According to GAM, Pd5AuIn4 (space group #123) has an electronic DOS in a window of about ±0.4 eV centered on the Fermi energy of 0.324 states/eV per atom.

According to BEEF-vdW, La substituting for Ti in L12 TiPt3 (space group Pm-3m) (1 in 8) has an electronic DOS in a window of about ±0.4 eV centered on the Fermi energy of 0.565 states/eV per atom.

At the BEEF-vdW level, a neutral aluminum-site vacancy (VAl) (next to 6 Al, 4 Cu and 4 Ir) in Ru3IrCu2Al6 (space group #123) (supercell size: 48 atoms) shows an electronic DOS in a window of about ±0.4 eV centered on the Fermi energy of 0.480 states/eV per atom.

At the HSE06 level, a chromium-for-molybdenum substitution (CrMo) in β-Mn-type Mo3Al2C (substitution level 1/12) shows an electronic DOS in a window of about ±0.4 eV centered on the Fermi energy of 0.408 states/eV per atom, a spin polarization near E_F of 4.90 %, a net magnetic moment of the simulation cell (spin only) of 3.05 μ_B and a max. atomic spin moment m_s of 2.660 μ_B.

At the PBEsol level, Mg6ZrSc7 (space group #38) shows an electronic DOS in a window of about ±0.4 eV centered on the Fermi energy of 1.108 states/eV per atom and an excess enthalpy over a mechanical mixture of I4/mmm Mg3Zr4 and I4/mmm Mg3Sc4 of -4.957 meV per atom.

At the LDA level, a neutral Mg-on-Sn antisite in Mg4Ag3Sn (space group R-3m) (32-atom cell) shows an electronic DOS in a window of about ±0.4 eV centered on the Fermi energy of 0.280 states/eV per atom.

According to GAM, an yttrium-for-barium substitution (YBa) (10-fold site) in Ba3AlO5 (space group #140) (substitution level 1/24) has an electronic DOS in a window of about ±0.4 eV centered on the Fermi energy of 0.834 states/eV per atom.

According to PBEsol, a tin-for-gallium substitution (SnGa) in Mg4Au3Ga (space group #123) (substitution level 1/4) (remark: doubtful) has an electronic DOS in a window of about ±0.4 eV centered on the Fermi energy of 0.280 states/eV per atom.

At the OFR2 level, CaPtSiGe2 (space group #107) shows an electronic DOS in a window of about ±0.4 eV centered on the Fermi energy of 0.322 states/eV per atom.

At the PBEsol level, P substituting for As (next to 6 Hf) in MnHfAs2 (space group P-3m1) (25% P) shows an electronic DOS in a window of about ±0.4 eV centered on the Fermi energy of 0.500 states/eV per atom, a spin polarization near E_F of -5.44 %, a net magnetic moment of the simulation cell (spin only) of 6.222 μ_B and a max. atomic spin moment m_s of 3.042 μ_B.

At the r2SCAN level, a neutral nickel-site vacancy (VNi) (10-fold site) in TiNi12 (space group #139) (supercell size: 26 atoms) shows an electronic DOS in a window of about ±0.4 eV centered on the Fermi energy of 1.226 states/eV per atom, a spin polarization near E_F of -60.93 %, a net magnetic moment of the simulation cell (spin only) of 12.52 μ_B and a max. atomic spin moment m_s of 0.724 μ_B.

At the LAK level, an aluminum-for-tin substitution (AlSn) in NbMoSn4 (space group #140) (12.5% Al substitution) shows an electronic DOS in a window of about ±0.4 eV centered on the Fermi energy of 0.587 states/eV per atom.

According to LDA, β-Ti3Au has an electronic DOS in a window of about ±0.4 eV centered on the Fermi energy of 1.147 states/eV per atom.

At the r2SCAN level, a platinum-for-tin substitution (PtSn) in Cu3Sn (space group #194) (substitution level 1/6) shows an electronic DOS in a window of about ±0.4 eV centered on the Fermi energy of 0.296 states/eV per atom.

At the PBEsol level, a neutral tin-site vacancy (VSn) (site 3 of 3) in Sr2Mg3GaSn4 (space group #115) (supercell size: 30 atoms) shows an electronic DOS in a window of about ±0.4 eV centered on the Fermi energy of 0.382 states/eV per atom.

At the r2SCAN level, B1 indium phosphide shows an electronic DOS in a window of about ±0.4 eV centered on the Fermi energy of 0.425 states/eV per atom.

At the HSE06 level, Mn2FeInN (space group #123) shows an electronic DOS in a window of about ±0.4 eV centered on the Fermi energy of 0.293 states/eV per atom, a spin polarization near E_F of -14.93 % and a max. atomic spin moment m_s of 3.637 μ_B.

At the HISS level, TiPd2 (space group #12) shows an electronic DOS in a window of about ±0.4 eV centered on the Fermi energy of 0.362 states/eV per atom.

At the r2SCAN level, Si substituting for Ti in TiCr2 (space group Fd-3m) (1 in 8) shows an electronic DOS in a window of about ±0.4 eV centered on the Fermi energy of 0.620 states/eV per atom.

At the PBEsol+D3(BJ) level, a neutral Si vacancy (next to 4 Si) in Si3C (space group P-3m1) (32-atom cell) shows an electronic DOS in a window of about ±0.4 eV centered on the Fermi energy of 0.200 states/eV per atom.

According to vdW-DF-C09, CrWN2 (space group #25) (-1.6% in-plane biaxial strain, (001)-oriented (hexagonal parent {10-10})) has an electronic DOS in a window of about ±0.4 eV centered on the Fermi energy of 0.603 states/eV per atom.

At the HISS level, an aluminum-for-platinum substitution (AlPt) in Hf4PtPd (space group #123) (substitution level 1/4) shows an electronic DOS in a window of about ±0.4 eV centered on the Fermi energy of 0.471 states/eV per atom.

At the HSE06 level, Hf substituting for Zr (site 1 of 2) in Zr3Ta4C7 (space group C2/m) (1 in 9) shows an electronic DOS in a window of about ±0.4 eV centered on the Fermi energy of 0.210 states/eV per atom.

At the r²SCAN+rVV10 level, a neutral nitrogen-site vacancy (VN) in Ti3AlN2 MAX phase (supercell size: 48 atoms) shows an electronic DOS in a window of about ±0.4 eV centered on the Fermi energy of 0.450 states/eV per atom.

At the PBEsol level, a neutral Ni-on-Gd antisite in GdNi2O4 (space group I41/a) (28-atom cell) shows an electronic DOS in a window of about ±0.4 eV centered on the Fermi energy of 0.684 states/eV per atom, a spin polarization near E_F of -29.78 %, a net magnetic moment of the simulation cell (spin only) of 26.16 μ_B and a max. atomic spin moment m_s of 6.880 μ_B.

At the PBEsol level, an iron-for-cobalt substitution (FeCo) in Y5Co2Pt (space group #69) (substitution level 1/8) shows an electronic DOS in a window of about ±0.4 eV centered on the Fermi energy of 0.925 states/eV per atom.

According to HISS, Hf5In3 (space group Cmmm) has an electronic DOS in a window of about ±0.4 eV centered on the Fermi energy of 0.569 states/eV per atom.

According to PBEsol, Y3Pt8Cu (space group #8) has an electronic DOS in a window of about ±0.4 eV centered on the Fermi energy of 0.577 states/eV per atom.

At the PBEsol level, an iron-for-manganese substitution (FeMn) (site 2 of 4) in ordered MnP0.25As0.75 (space group #6) (substitution level 1/16) shows an electronic DOS in a window of about ±0.4 eV centered on the Fermi energy of 0.649 states/eV per atom, a spin polarization near E_F of -43.59 %, a net magnetic moment of the simulation cell (spin only) of 23.39 μ_B and a max. atomic spin moment m_s of 1.661 μ_B.

At the r2SCAN level, Pd3AuCu4Sn4 (space group #107) (remark: doubtful) shows an electronic DOS in a window of about ±0.4 eV centered on the Fermi energy of 0.396 states/eV per atom.

At the r²SCAN+SOC level, Hf2GaC (space group #160) shows an electronic DOS in a window of about ±0.4 eV centered on the Fermi energy of 0.292 states/eV per atom.

At the optB88-vdW level, a neutral silicon-site vacancy (VSi) in Sr2CuSi (space group #160) (supercell size: 28 atoms) shows an electronic DOS in a window of about ±0.4 eV centered on the Fermi energy of 0.619 states/eV per atom.